PBEsol predicts that NaSbN2 (I-42d) has a second-order elastic constant C33 of 61.52 GPa, a second-order elastic constant C44 of 50.10 GPa, a maximum phonon frequency at Γ (simulation cell) of 759.6 cm⁻¹, a Voigt-Reuss-Hill Poisson ratio ν_VRH of 0.294, an aggregate compressional wave velocity V_P of 4.835 km/s and a polycrystalline transverse sound velocity of 2.611 km/s.

PBE predicts that Cd5S3Te2 (No. 119) has a second-order elastic constant C33 of 53.78 GPa and a second-order elastic constant C44 of 20.57 GPa.

PBEsol predicts that ZrTa5C6 (No. 164) has a second-order elastic constant C33 of 573.7 GPa, a second-order elastic constant C44 of 263.5 GPa and a Voigt-Reuss-Hill Poisson ratio ν_VRH of 0.218.

PBE predicts that Sc2PBr3 (P4/mmm) has a second-order elastic constant C33 of 157.4 GPa and a second-order elastic constant C44 of 17.37 GPa.

PBE+D3(BJ) predicts that RbLaCl4 (No. 166) has a second-order elastic constant C33 of 29.97 GPa and a second-order elastic constant C44 of 13.17 GPa.

PBEsol predicts that Cd4S2SeTe (No. 160) has a second-order elastic constant C33 of 83.29 GPa and a second-order elastic constant C44 of 12.89 GPa.

PBEsol predicts that CsKF2 (P4/mmm) has a second-order elastic constant C33 of 56.89 GPa, a second-order elastic constant C44 of 9.26 GPa, a Voigt-Reuss-Hill Poisson ratio ν_VRH of 0.302, an aggregate compressional wave velocity V_P of 3.467 km/s, a polycrystalline transverse sound velocity of 1.848 km/s and a θ_D from the mean sound velocity of 216.0 K.

LDA predicts that lithium tetraselenophosphate (Li3PSe4) (No. 121) has a second-order elastic constant C33 of 33.52 GPa, a second-order elastic constant C44 of 15.91 GPa, a maximum phonon frequency at Γ (simulation cell) of 430.1 cm⁻¹, a Voigt-Reuss-Hill Poisson ratio ν_VRH of 0.372, an aggregate compressional wave velocity V_P of 3.535 km/s and a polycrystalline transverse sound velocity of 1.595 km/s.

PBEsol predicts that Ge11Si (No. 156) has a second-order elastic constant C33 of 152.0 GPa and a second-order elastic constant C44 of 44.66 GPa.

PBEsol predicts that cadmium zirconate (CdZrO3) (No. 155) has a second-order elastic constant C33 of 195.6 GPa, a second-order elastic constant C44 of 38.01 GPa, a Voigt-Reuss-Hill Poisson ratio ν_VRH of 0.376, an aggregate compressional wave velocity V_P of 5.713 km/s, a polycrystalline transverse sound velocity of 2.550 km/s and a θ_D from the mean sound velocity of 362.3 K.

PBEsol gives HfZrNbN3 (No. 156) a second-order elastic constant C33 of 451.7 GPa, a second-order elastic constant C44 of 220.8 GPa, a Voigt-Reuss-Hill Poisson ratio ν_VRH of 0.259, an aggregate compressional wave velocity V_P of 7.182 km/s, a polycrystalline transverse sound velocity of 4.096 km/s and a θ_D from the mean sound velocity of 605.3 K.

PBE predicts that CrSi2-type tantalum digermanide has a second-order elastic constant C33 of 388.3 GPa and a second-order elastic constant C44 of 98.18 GPa.

PBE predicts that Zr3Ta2C5 (No. 166) has a second-order elastic constant C33 of 490.7 GPa, a second-order elastic constant C44 of 208.1 GPa, a Voigt-Reuss-Hill Poisson ratio ν_VRH of 0.206, an aggregate compressional wave velocity V_P of 7.394 km/s, a polycrystalline transverse sound velocity of 4.497 km/s and a θ_D from the mean sound velocity of 642.0 K.

PBE predicts that barium metaniobate (BaNb2O6) (No. 162) has a second-order elastic constant C33 of 89.48 GPa, a second-order elastic constant C44 of 25.37 GPa, a maximum phonon frequency at Γ (simulation cell) of 719.5 cm⁻¹, a Voigt-Reuss-Hill Poisson ratio ν_VRH of 0.332, an aggregate compressional wave velocity V_P of 5.183 km/s and a polycrystalline transverse sound velocity of 2.600 km/s.

PBE gives WGeSi (I4mm) a second-order elastic constant C33 of 414.3 GPa and a second-order elastic constant C44 of 163.6 GPa.

PBEsol gives AlGaS3 (No. 161) a second-order elastic constant C33 of 171.8 GPa, a second-order elastic constant C44 of 38.86 GPa, a maximum phonon frequency at Γ (simulation cell) of 394.6 cm⁻¹, a Voigt-Reuss-Hill Poisson ratio ν_VRH of 0.303, an aggregate compressional wave velocity V_P of 6.688 km/s and a polycrystalline transverse sound velocity of 3.554 km/s.

PBEsol gives Mg2LaTaO6 (R-3) a second-order elastic constant C33 of 267.1 GPa, a second-order elastic constant C44 of 73.73 GPa, a Voigt-Reuss-Hill Poisson ratio ν_VRH of 0.285, an aggregate compressional wave velocity V_P of 6.599 km/s, a polycrystalline transverse sound velocity of 3.620 km/s and a θ_D from the mean sound velocity of 514.1 K.

LDA gives GeBiSbSe4 (No. 160) a second-order elastic constant C33 of 61.31 GPa, a second-order elastic constant C44 of 39.26 GPa and a Voigt-Reuss-Hill Poisson ratio ν_VRH of 0.234.

PBEsol gives TiTaRu4Al2 (No. 166) a second-order elastic constant C33 of 394.7 GPa, a second-order elastic constant C44 of 112.0 GPa, a Voigt-Reuss-Hill Poisson ratio ν_VRH of 0.299, an aggregate compressional wave velocity V_P of 6.216 km/s, a polycrystalline transverse sound velocity of 3.331 km/s and a θ_D from the mean sound velocity of 459.2 K.

Experimentally, ScAlO3 (Pnma) has a transverse speed of sound of 4.86 km/s (polycrystal, bulk density 4.15 g/cm3). Experimentally, ScAlO3 (perovskite, Pnma) has a longitudinal speed of sound of 10.08 km/s (isotropic aggregate). LDA gives scandium orthoaluminate (ScAlO3) (No. 148) a second-order elastic constant C33 of 341.9 GPa, a second-order elastic constant C44 of 114.2 GPa, a Voigt-Reuss-Hill Poisson ratio ν_VRH of 0.296, an aggregate compressional wave velocity V_P of 9.451 km/s, a polycrystalline transverse sound velocity of 5.083 km/s and a θ_D from the mean sound velocity of 790.0 K.

PBEsol gives VMoC (No. 119) a second-order elastic constant C33 of 268.6 GPa and a second-order elastic constant C44 of 121.3 GPa.

LDA gives InAl3AsSb3 (No. 160) a second-order elastic constant C33 of 111.8 GPa, a second-order elastic constant C44 of 26.86 GPa, a Voigt-Reuss-Hill Poisson ratio ν_VRH of 0.275 and a calculated Vickers hardness (empirical relation) of 4.492 GPa.

LDA gives GaAlAsSb (No. 160) a second-order elastic constant C33 of 129.1 GPa and a second-order elastic constant C44 of 33.18 GPa.

PBEsol gives GeSb2Se2Te2 (No. 166) a second-order elastic constant C33 of 85.72 GPa, a second-order elastic constant C44 of 55.14 GPa, a Voigt-Reuss-Hill Poisson ratio ν_VRH of 0.256, an aggregate compressional wave velocity V_P of 3.924 km/s, a polycrystalline transverse sound velocity of 2.246 km/s and a θ_D from the mean sound velocity of 249.8 K.

PBEsol gives Sn3Ge2Si (No. 156) a second-order elastic constant C33 of 104.3 GPa, a second-order elastic constant C44 of 26.09 GPa, a Voigt-Reuss-Hill Poisson ratio ν_VRH of 0.278, a calculated Vickers hardness (empirical relation) of 4.147 GPa, an aggregate compressional wave velocity V_P of 4.134 km/s and a polycrystalline transverse sound velocity of 2.293 km/s.

PBEsol predicts that In2GaTe2Se (No. 156) has a second-order elastic constant C33 of 67.35 GPa and a second-order elastic constant C44 of 21.68 GPa.

LDA gives Sn3GeI8 (No. 166) a second-order elastic constant C33 of 22.99 GPa, a second-order elastic constant C44 of 5.60 GPa, a maximum phonon frequency at Γ (simulation cell) of 155.7 cm⁻¹, a ΔH_mix relative to GeI2 (R-3m) and SnI2 (R-3m) of 5.130 meV/atom and a Voigt-Reuss-Hill Poisson ratio ν_VRH of 0.299.

PBE predicts that Cs2ClBr (No. 166) has a second-order elastic constant C33 of 16.11 GPa and a second-order elastic constant C44 of 8.02 GPa.

r²SCAN gives CdInGaSe4 (No. 82) a second-order elastic constant C33 of 49.22 GPa, a second-order elastic constant C44 of 25.94 GPa and a maximum phonon frequency at Γ (simulation cell) of 249.0 cm⁻¹.

PBE gives ZrFePdSi2 (No. 119) a second-order elastic constant C33 of 306.5 GPa, a second-order elastic constant C44 of 85.95 GPa, a Voigt-Reuss-Hill Poisson ratio ν_VRH of 0.282, an aggregate compressional wave velocity V_P of 6.493 km/s, a polycrystalline transverse sound velocity of 3.579 km/s and a θ_D from the mean sound velocity of 483.0 K.

PBEsol predicts that HfTi2N3 (No. 139) has a second-order elastic constant C33 of 579.7 GPa, a second-order elastic constant C44 of 146.3 GPa, a Voigt-Reuss-Hill Poisson ratio ν_VRH of 0.236, an aggregate compressional wave velocity V_P of 7.828 km/s, a polycrystalline transverse sound velocity of 4.602 km/s and a θ_D from the mean sound velocity of 702.0 K.

LDA predicts that zinc tin trioxide (ZnSnO3) (No. 155) has a second-order elastic constant C33 of 254.6 GPa, a second-order elastic constant C44 of 61.15 GPa, a Voigt-Reuss-Hill Poisson ratio ν_VRH of 0.344, an aggregate compressional wave velocity V_P of 6.267 km/s, a polycrystalline transverse sound velocity of 3.059 km/s and a θ_D from the mean sound velocity of 457.4 K.